DFT-r2SCAN gives ordered Sc0.625In0.375N [#47] (remark: doubtful) a hole mass (harmonic mean over directions) of 0.498 m_e. MS0 predicts that Ga4HgP4Se [#160] has a hole mass (harmonic mean over directions) of 0.318 m_e. DFT-PBEsol predicts that Ba3HfZrTiO9 [P3m1] (remark: doubtful) has a hole mass (harmonic mean over directions) of 1.212 m_e. DFT-r2SCAN predicts that Ga4P4SZn [#160] has a hole mass (harmonic mean over directions) of 0.281 m_e. AM05 gives Li4N6Sn2Sr3 [#12] (remark: doubtful) a hole mass (harmonic mean over directions) of 0.635 m_e. HLE17 gives BMgN3Sr2 [#123] a hole mass (harmonic mean over directions) of 1.011 m_e. DFT-r2SCAN predicts that Zn2GeSiAs4 [I-4] has a hole mass (harmonic mean over directions) of 0.163 m_e. PBEsol+D3(BJ)+SOC predicts that ordered Ga0.5Al0.5P0.5Sb0.5 [#17] (remark: doubtful: the gap is so narrow that the bands may be inverted) has a hole mass (harmonic mean over directions) of 0.157 m_e.